Computed values

At the DFT-PBEsol level, the band of the Ga-O stretch of OH bonded to Ga (mixed with the antisymmetric Ga-O stretch of OH bonded to two Ga; the 3rd highest in wavenumber of 3 such; 2 modes per cell) on hydroxylated (010) β-Ga<sub>2</sub>O<sub>3</sub> (OH coverage: 5.8 nm⁻² terminal, 5.8 nm⁻² bridging) (1.4 nm² cell) shows an average length of the bonds undergoing the stretching vibration of 1.927 Å.
According to PBEsol ΔSCF on r2SCAN+rVV10 geometries, a C atom (bonded to 3 H and O) of intact adsorbed SiMe3(OMe) on hydroxylated monoclinic ZrO2(-111), with 4.5 bridging OH per nm² (coverage 0.75 per nm²) (remark: its lab check passed, but had no case like this; a bond of the surface opens) has a C 1s binding energy (referenced to the vacuum level of the adsorbate-free surface, calibrated to one measured line) of 291.07 eV.
At the DFT-PBEsol level, Ge adatom on adsorbate-free, siloxane-terminated α-quartz SiO<sub>2</sub>(0001), single-adatom limit (remark: not checked against measurements) shows an adsorption energy relative to the free atom (negative = bound) of -0.293 eV.
According to r2SCAN+rVV10, a single W adatom on two layers of pseudomorphic Ag on Ru(0001) (remark: not checked against measurements; the adatom is metastable, as it's lower once it enters or rearranges the surface; it may sink or react before it hops; a lower route may have been missed; the adatom is partly embedded, or the surface buckles under it; the added element's arrangement is assumed) has a hopping diffusion barrier E<sub>hop</sub> along the lowest-barrier direction of 0.201 eV.
At the B3LYP-D4/C-PCM level, TS1 of Si(OSiH<sub>3</sub>)(OH)<sub>2</sub>-OH + H2O (Si–O scission, H<sub>3</sub>PO<sub>4</sub>-assisted, aqueous, SiO<sub>2</sub> cluster model) (3 further explicit waters, etchant at 1 mol/L, associative path; at this point: Si-O forms and H transfer) shows a Si–O_LG distance (LG: leaving group) of 1.792 Å, a magnitude of the imaginary vibrational frequency of 637 cm⁻¹, a length of the forming Si–O bond of 2.003 Å and a ∠(forming bond, bond to LG) of 175 °.
At the DFT-HSE06 level, Ga on Mg's site next to Li on Mg's site in MgO [Fm-3m] (charge +1, spin 1/2, about Cs symmetry, nucleus: Ga with 6 O at 1.99 to 2.06 Å, part of the defect, 3.61 Å from the atom with the most spin) (remark: HSE06, which gave the structure, may spread the hole too far) shows a C<sub>Q</sub>(⁶⁹Ga) of -2.94 MHz, an EFG asymmetry (V<sub>xx</sub> − V<sub>yy</sub>)/V<sub>zz</sub> of 0.72 and a site spin magnetisation (Voronoi-cell integration) of -0.001 electrons.
According to r2SCAN+rVV10, HfO<sub>2</sub> (polar orthorhombic, Pca2_1) with Sr on 3.12% of cation sites and O-site vacancies of which 1.56% of O sites are compensating and 1.56% uncompensated (stress-free, one quasi-random Hf31SrO62 cell) (remark: not checked against measurements) has a B<sub>VRH</sub> of 213 GPa and a modulus of rigidity (Hill average) of 110 GPa.
According to r2SCAN+rVV10, the anatase polymorph of TiO<sub>2</sub> with 1 In and 1 V incorporated substitutionally at Ti sites for every 16 formula units (lowest arrangement found, stress-free, space group P1, the ideal anatase cell's axes a ≤ b) (remark: not checked against measurements) has a unit-cell edge length a of 3.783 Å, a length of lattice vector b of 3.789 Å, a c of 9.628 Å, a V per formula unit of 34.51 Å3 and a largest deviation of α, β or γ from 90° of 0.4 °.
At the DD-PBE0 on HSE06 geometries level, the point defect Ni<sub>La</sub> in hexagonal lanthana [P-3m1] (charge +1, spin 2, about Cs symmetry, nucleus: La with 7 O at 2.37 to 2.76 Å, 3.93 Å from the atom with the most spin, mean of 2 alike) (remark: a lower, rearranged state exists) shows a site spin magnetisation (Voronoi-cell integration) of 0.004 electrons.
At the RPBE on rescaled r2SCAN geometries level, a free-standing 0.43 nm thick (10-11) film of tantalum disilicide [P6<sub>2</sub>22] (11 atomic layers, both faces Si-terminated and cut 0.67 Å above the next Si layer, 300 K, current along [1-210]) (remark: not checked against measurements; functionals differ widely on its moments) shows a ballistic conductance per width G/W at -0.2 eV relative to the Fermi level of 2.03 G₀/nm, a ballistic conductance per width G/W at -0.1 eV relative to the Fermi level of 2.19 G₀/nm, a ballistic conductance per width G/W at +0.1 eV relative to the Fermi level of 1.96 G₀/nm and a ballistic conductance per width G/W at +0.2 eV relative to the Fermi level of 1.60 G₀/nm.
At the optB86b-vdW on r2SCAN geometries level, La diffusion by exchange with a vacancy in vanadium mononitride [P-6m2] (on V's site, paired with a vacancy of V) (remark: not checked against measurements; a structure wasn't relaxed in its final electronic state; activation energies built on it missed their lab check) shows a migration barrier within the (001) plane of 3.55 eV, an upper-bound activation energy for migration in three dimensions of 3.90 eV and a peak energy of the highest impurity–vacancy exchange step, measured from the most strongly bound impurity–vacancy pair of 1.01 eV.
At the rev-vdW-DF2//r2SCAN+rVV10 level, the etch step *GaCl + Cl2(g) → *GaCl-Cl + Cl (on 1 P), where Cl is shared with Ga (Cl2 splitting its Cl-Cl bond; once the site has reacted with 1 Cl2) on clean GaP(110) surface (1.25 nm² cell) (remark: not checked against measurements; a barrierless path may exist; a higher saddle may lie on the way; a lower path may exist; the molecule first splits at other atoms; the saddle covers only a later part of the step) shows an energy barrier measured from the path's initial state of 0.80 eV and a transition-state energy minus the sum of the isolated reactant energies of -1.92 eV.